Simulation summary

With ωB97M-V//ωB97X-D3(BJ), we obtain for the gas-phase dissociative electron attachment e⁻ + SnH2(NHMe2) → SnH2⁻ + HNMe2 (remark: not checked against measurements) a reaction threshold energy from thermochemistry at 0 K of -0.11 eV.

Calculations on NH<sub>3</sub> on OH/H-terminated AlN(10-10), one OH per top Al and one H per top N (coverage 1.08 per nm², intact) with r²SCAN+rVV10 (remark: the surface is metastable, as it has a lower form) yield a net atoms-in-molecules (Bader) charge on the adsorbate of 0.02 e and a vacuum level shift upon adsorption of -0.26 eV.

With r²SCAN on HSE06 geometries, we obtain for Hf<sub>Si</sub>-V<sub>O</sub> in alpha-quartz SiO<sub>2</sub> (space group P3<sub>2</sub>21, trigonal) (charge +1, spin 1/2, about C1 symmetry, nucleus: Si with 3 O at 1.58 to 1.59 Å, with the most spin) (remark: this charge is never the stable one) a site spin magnetisation (Voronoi-cell integration) of 0.430 electrons.

Calculations on the reaction Hf(NEtMe)4 → HfC12H32N4(H)* (in which the surface's O-H bond parts, with what it took from the surface in brackets; Hf(NEtMe)4 = tetrakis(ethylmethylamido)hafnium) at a full inhibitor layer of (dimethylamino)trimethylsilane (bound by SiMe3(NMe2) + H* → SiC3H9* + C2H7N; 2.5 per nm²), less one molecule per cell, on amorphous HfO2 with 6.7 OH per nm² (1.19 nm² cell) with ωB97M-V//r²SCAN+rVV10 (remark: not checked against measurements; crowded by its periodic images; one patch of a glass that a learned potential made) yield an activation energy from the adsorbed state of 0.92 eV.

Calculations on a Ga atom (bonded to 5 O; to 4 O without the defect; 3.95 Å from the defect) at an O vacancy holding two H (charge +2; as one H on metal and a hydroxyl; the missing O was bonded to 1 In, 1 Ga and 2 Zn; nearest metals Ga at 1.8 Å, Zn at 2.1 Å, In at 2.5 Å, Zn at 2.9 Å and Zn at 3.5 Å) in amorphous indium gallium zinc oxide with an atomic ratio of In:Ga:Zn = 4:2:3 with LAK on r²SCAN geometries (remark: such values missed their lab check; a learned potential made the glass) yield a ⁷¹Ga QCC (C_Q) of -16.5 MHz.

With optB88-vdW//r²SCAN+rVV10, we obtain for RuO4 adsorbed on a full inhibitor layer of benzotriazole (bound by benzotriazole → C6H5N3*; 1.9 per nm²) on bare ruthenium(0001) (1.57 nm² cell) (remark: not checked against measurements) an energy of molecular adsorption, with negative values meaning bound of -3.67 eV.

With scalar-relativistic r²SCAN, we obtain for an isolated pair of neutral Be atoms (lowest electronic state found, classical scattering by the repulsive part of the potential, Be striking Be at rest, by laboratory energy) (remark: not checked against measurements) a −(1/N)(dE/dx)_n at E = 200 eV of 81.1 eV Å², a −(1/N)(dE/dx)_n at E = 600 eV of 97.6 eV Å², a −(1/N)(dE/dx)_n at E = 2000 eV of 93.7 eV Å² and a −(1/N)(dE/dx)_n at E = 6000 eV of 68.5 eV Å².

With r2SCAN meta-GGA, we obtain for O at the coincidence interface of Cu(111) with O-terminated α-quartz SiO2(0001) (substituting for Cu 1.3 Å from the interface plane, one solute atom per 0.66 nm², matched at 4:1 surface cells, rotated by 0°, SiO2 strained by 2.8% and 2.8%) (remark: not checked against measurements; an idealized interface, with no sites tried inside the SiO2) an energy of the segregated solute minus that of the solute on an interstitial site in bulk Cu of -1.13 eV.